Calculated properties

With r2SCAN molecular dynamics, we obtain for a recoiling O atom in Si2N2O (sinoite structure, axes c < b < a, bonded to 2 Si, 200-atom cell at 0 K, kicked along [-0.15 1 0.99], 64° from pointing at a bonded neighbour, on a line that passes 0.7 Å from the O atom 3.3 Å ahead, one trajectory after a recoil of 15.7 eV) a recoil atom displacement after 28.48 fs of 2.48 angstrom, a recoil atom displacement after 41.82 fs of 2.91 angstrom, a recoil atom displacement after 62.89 fs of 3.39 angstrom, a recoil atom displacement after 93.68 fs of 3.16 angstrom, a recoil atom displacement after 138.55 fs of 2.82 angstrom and a recoil atom displacement after 209.64 fs of 2.67 angstrom.